With r²SCAN, we obtain for gallium interstitial migration in 4H-silicon carbide (path: the lowest for long-range travel within one plane, charge +1) (remark: not checked against measurements) a migration barrier of 1.78 eV.

Calculations on sulfur interstitial migration in monoclinic hafnia (space group P2₁/c) (path: the lowest for long-range travel within one plane, charge +2) with r²SCAN (remark: not checked against measurements) yield a migration barrier of 2.50 eV.

With RPBE, we obtain for interstitial Al in Al3V (space group I4/mmm) (D022 structure) (remark: the same calculation in r2SCAN missed its lab check on diffusion in compounds; a lower path may exist) a migration barrier along c of 1.05 eV, a c-axis diffusion activation energy Q, E_f + E_m, stoichiometric composition at 300 °C of 5.75 eV and a migration energy along c, referenced to the lowest-energy metastable state on the migration path of 0.47 eV.

Calculations on Ni migration by the vacancy mechanism in WC (space group P-6m2) (on W's site, paired with a vacancy of W) with r²SCAN (remark: not checked against measurements; activation energies built on it missed their lab check) yield an E_m in the (001) plane of 3.38 eV, an upper bound on the migration barrier for three-dimensional diffusion of 4.24 eV and an E_saddle,max (solute hops) − E_min (solute–vacancy pair) of 2.09 eV.

With r²SCAN, we obtain for vacancy-assisted cobalt migration in Ti₃SiC₂ (titanium silicocarbide) (space group P6₃/mmc) (on Si's site, paired with a vacancy of Si) (remark: not checked against measurements; a lower path may be missing; activation energies built on it missed their lab check) an E_m in the (001) plane of 0.78 eV and an E_saddle,max (solute hops) − E_min (solute–vacancy pair) of 0.73 eV.

With RPBE on r²SCAN geometries, we obtain for zinc interstitial migration in MoSi₂ (molybdenum disilicide) (space group I4/mmm) (remark: not checked against measurements) an E_m in the (001) plane of 2.23 eV and a migration energy for three-dimensional diffusion of 3.04 eV.

With r²SCAN, we obtain for interstitial Zr in Zr2Si (space group I4/mcm) (remark: this method missed its lab check on diffusion in compounds) a migration barrier along c of 0.55 eV and a c-axis diffusion activation energy Q, E_f + E_m, stoichiometric composition at 300 °C of 6.84 eV.

Calculations on diffusion of the interstitial H along the Σ5 (310)[001] symmetric tilt grain boundary in diamond-cubic Si (charge +1) with DD-PBE0 (remark: not checked against measurements; no finite-size charge correction) yield an E_m along [001] of 0.77 eV, an E_m along [13̄0] of 0.73 eV and a lowest activation energy for migration along the boundary minus that in the bulk of 0.27 eV.

Calculations on vacancy-mediated niobium self-diffusion in NbB₂ (niobium diboride) (space group P6/mmm) (self-diffusion) with r²SCAN (remark: not checked against measurements; the ideal crystal is unstable in this method; activation energies built on it missed their lab check) yield an E_m in the (001) plane of 5.96 eV and an upper bound on the migration barrier for three-dimensional diffusion of 8.41 eV.

Calculations on Ru migration by the vacancy mechanism in Nb4N3 (space group I4/mmm) (on Nb's site, paired with a vacancy of Nb) with optB86b-vdW on r²SCAN geometries (remark: not checked against measurements; activation energies built on it missed their lab check) yield an E_m in the (001) plane of 3.11 eV, an upper bound on the migration barrier for three-dimensional diffusion of 3.96 eV and an E_saddle,max (solute hops) − E_min (solute–vacancy pair) of 2.41 eV.

With GGA-PBEsol, we obtain for diffusion of the Al vacancy along the coincidence interface of Al3Sc(111) with Ta-terminated WC-type TaN(0001) (matched at 1:4 surface cells, rotated by 0°, TaN strained by -1.6% and -1.6%) (remark: the same calculation in r2SCAN missed its lab check; an idealized interface) an E_m along [101̄] of 1.10 eV, an E_m along [1̄21̄] of 1.10 eV, a lowest activation energy for migration along the boundary minus that in the bulk of 0.11 eV and a migration barrier in the easiest direction minus the bulk's, plus the segregation energy of 0.40 eV.

With RPBE, we obtain for the Si adatom on FeB-structured HfSi(110) with mixed Hf–Si termination (ideal cut) (remark: the same calculation in r2SCAN missed its lab check on pure metals' adatoms; another, rearranged cut of this plane is lower; this ideal face wouldn't be stable in equilibrium) a migration barrier parallel to [001] of 1.24 eV and a migration barrier across [001] of 1.44 eV.